DFT results

formula	symmetry	theory	result
tetragonal CoRh2Ta	P4/mmm	r2SCAN	σ_abs/V for a small spherical nanoparticle in water at λ = 400–700 nm 6.6 μm²/μm³; σ_abs/V for a small spherical nanoparticle in water at λ = 700–1350 nm 2.8 μm²/μm³
orthorhombic AsLa2Sn	Cmcm	r2SCAN+rVV10	volume per atom 30.8 Å³/atom